Calculations on gaseous TiCl3(hfac) (name: trichloro(hexafluoroacetylacetonato)titanium) with binary-encounter-Bethe (BEB) theory on Hartree-Fock orbitals with an ωB97M-V threshold (remark: not checked against measurements) yield a σ_ion (total, electron impact, 12 eV) of 0.139 Å², a σ_ion (total, electron impact, 15 eV) of 1.46 Å², a σ_ion (total, electron impact, 20 eV) of 5.37 Å², a σ_ion (total, electron impact, 30 eV) of 13.1 Å², a σ_ion (total, electron impact, 50 eV) of 21.4 Å² and a σ_ion (total, electron impact, 70 eV) of 24.4 Å².

With rev-vdW-DF2, we obtain for the band of the C-H stretch of CH3 bonded to N (the 7th highest in wavenumber of 7 such; one mode per cell) at the reacting site after the step Ta(NMe2)5 → Ta(NMe2)4* + NMe2* on bare Ru(0001) (1.0 nm² cell) (remark: not checked against measurements; the product may have lower forms) an out-of-plane IR intensity per cell of 0.2 km/mol.

With PBEsol ΔSCF on r²SCAN+rVV10 geometries, we obtain for a surface Ta atom (bonded to H and 10 Ta, and to Si of the adsorbate; 0.1 Å above the adsorbate-free surface's top heavy atom; one of 2 alike) beside the adsorbed product of the step SiH2Cl2 → SiH2Cl* + Cl* on uncovered (110) face of tantalum (coverage 0.81 × 10¹⁴ cm⁻²) (remark: its lab check passed, but had no case like this; the product may have lower forms) an E_B(Ta 4f7/2) (E_F = 0, calibrated to one experimental line) of 21.82 eV and a binding energy offset of the tantalum 4f7/2 photoemission peak from the substrate's own peak of 0.25 eV.

Calculations on monoclinic (P21/c) HfO2 with Sr on 3.12% of the cation sites and Ta on 6.25% of the cation sites (stress-free, one quasi-random Hf29Ta2SrO64 cell) with HSE06 on r²SCAN+rVV10 geometries (remark: not checked against measurements) yield an energy relative to the polar orthorhombic Pca2_1 phase of -62.5 meV per formula unit.

Calculations on Au diffusing by the vacancy mechanism in MoN in Pnma, No. 62 (substituting for Mo, with an Mo vacancy partner, cell setting b < c < a) with r²SCAN (remark: not checked against measurements; the perfect host can distort, which makes this less sure; a structure wasn't relaxed in its final electronic state; activation energies built on it missed their lab check) yield a migration energy along [010] of 3.33 eV, an upper estimate of the hopping barrier for two-dimensional migration within the (001) plane of 3.57 eV, an upper-bound activation energy for migration in three dimensions of 3.74 eV and an E_saddle,max (solute hops) − E_min (solute–vacancy pair) of 3.33 eV.

With GGA-PBEsol, we obtain for W-for-Ni substitution at the Σ5 (210)[001] symmetric tilt grain boundary in NiAl of CsCl type (one segregated atom for every 0.73 nm² of boundary) (remark: not checked against measurements) a solute-induced change in the work of separation per solute atom in the Rice-Wang model, lowest-energy site on either fracture surface (negative = embrittling) of -0.23 eV.

With LDA on r²SCAN+rVV10 geometries, we obtain for a free-standing (010) film of 6 cation layers cut from antipolar orthorhombic (Pbca) HfO2 (indexed on a 10.0 × 5.2 × 5.0 Å cell, at +1.5% biaxial strain, bare) (remark: not checked against measurements; it may have no barrier to the lower form; only metastable) a γ_surf (mean of both faces, relative to the equally strained crystal) of 1.89 J m⁻², an energy above the unstrained bulk P21/c phase of 576.5 meV per cation and an absolute value of the vacuum-level discontinuity across the film of 0.00 eV.

Calculations on an O atom (bonded to 2 In and 1 Ga at 1.84 to 2.18 Å) in a-In-Ga-O (cation ratio In:Ga = 2:1) (defect-free, melt-quenched sample 6) with r²SCAN with semicore states (remark: such values missed their lab check; a learned potential made the glass; the sign means little, as η is near 1) yield a ¹⁷O quadrupolar coupling constant C_Q of -3.92 MHz.

With LAK with a full core hole on r²SCAN geometries, we obtain for an O atom (neighbours Ga at 1.85 Å (which has 4 O), Ga at 1.89 Å (4 O), Zn at 2.03 Å (4 O); 2.53 Å from the defect) at an O vacancy (charge +2; the missing O was bonded to 1 In, 1 Ga and 1 Zn; nearest metals Zn at 2.4 Å, In at 2.5 Å, Ga at 2.7 Å, Zn at 3.0 Å and In at 3.2 Å) in low-density a-InGaZnO₄ model with ρ = 5.53 g·cm⁻³ (1 eV broadening applied, energy calibrant: measured ZnO peak) (remark: such values missed their lab check; a learned potential made the glass) a leading-edge position of the O K-edge XAS at σ_abs = 0.25 Mb of 532.72 eV, a center of mass of the O K-edge XAS spectrum between 528 and 548 eV of 538.29 eV and an energy position E_max of the only O K-edge XAS maximum of 534.7 eV.

Calculations on H interstitial in amorphous In-Ga-Zn-O (In:Ga:Zn = 1:3:6) (realization no. 3 of the 154-atom cell) with HSE06 (relaxed in HSE06) + transition-state theory with r²SCAN prefactors (remark: a learned potential made the glass; the activation energy is too high, to judge by measurements) yield a base-10 logarithm of the defect diffusivity in cm²/s at 300 °C, Fermi energy at the conduction band edge, with trapping at charge -1 of -11.7.

Calculations on the reaction NH2(surface) + 1/2 F2(g) → F(surface) + 1/2 N2(g) + H2(g) on NH₂-functionalized reconstructed α-cristobalite SiO₂(101) after replacing 0.6 NH₂ per square nanometre with F (simulation cell with a 1.63 nm² cross-section parallel to the surface) with r²SCAN+rVV10 (remark: not checked against measurements; the surface is metastable, as it has a lower form) yield a cumulative average reaction energy up to this coverage, starting from zero of -2.64 eV.

Calculations on the V_Co–B complex in CoSi₂ in Fm3̄m, No. 225 with r²SCAN (remark: not checked against measurements; the lowest interstitial has a host atom off its site, which may take a high barrier to reach; in the undisturbed crystal it would dissolve less, bind to vacancies much more strongly and perhaps move faster) yield a log10 of the vacancy concentration per host atom required to trap 50% of the B at 100 °C of -19.7, a log10 of the vacancy concentration per host atom required to trap 50% of the B at 400 °C of -10.7 and a log10 of the vacancy concentration per host atom required to trap 50% of the B at 800 °C of -6.6.

Calculations on N on O's site next to interstitial Cu in alpha-Al2O3 in R-3c (charge +2, spin 1, about C1 symmetry, nucleus: Al with 5 O at 1.81 to 2.03 Å, 1 N at 1.95 Å and 1 Cu at 2.26 Å, 2.26 Å from the atom with the most spin) with r²SCAN on HSE06 geometries yield a ²⁷Al quadrupolar coupling constant of -7.07 MHz and a Voronoi atomic spin population ρ of -0.004 electrons.

Calculations on an O atom (bonded to 4 Zn at 1.99 to 2.20 Å) in a-In-Zn-O (cation ratio In:Zn = 1:5) (defect-free, melt-quenched sample 5) with r²SCAN with semicore states (remark: such values missed their lab check; a learned potential made the glass) yield a ¹⁷O quadrupolar coupling constant C_Q of 2.59 MHz.

Calculations on cubic ZnS (F-43m) containing 1.6×10²¹ cm⁻³ substitutional Br on S sites (6.25% site fraction) (without spin-orbit coupling, periodic arrangement of neutral dopant atoms, undoped bulk r2SCAN cell dimensions) with HSE06 on r²SCAN geometries (remark: this method missed its lab check; the sampled k-points may miss some valleys) yield an optical effective mass of the conduction electrons of 0.454 mₑ and an intraband plasma frequency of 2.20 eV.

With rev-vdW-DF2//r²SCAN+rVV10, we obtain for the etch reaction CaO(s) + 2 HCl(g) + CO(g) → CaCl2(CO)(g) + H2O(g) of solid CaO in Fm-3m (remark: only r2SCAN+rVV10 has a lab check's verdict) an energy change of the overall reaction per etched atom of 0.54 eV.